Within DFT (LDA), cubic K3Sb (space group Fm-3m) (at 2 GPa) is found to have a theoretical min. direct gap of 1.415 eV. In the lab, K3Sb (cubic, Fm-3m) shows a band gap of 1.4 eV (p-type).
Within DFT (LDA), ordered Sn0.375Si0.625 (space group R3m) (+1% (0001) biaxial strain) (remark: doubtful) is found to have a density of states N(E) averaged over approximately E_F ± 0.2 eV of 0.027 states/eV per atom.